Simulation summary

We ran DFT-r2SCAN on the (11-20) surface plane of rhombohedral Ti3NbC2N2 in R3m (4.6 Å film) and found that its density of states within about 0.2 eV of the Fermi level is 0.435 states/eV per atom.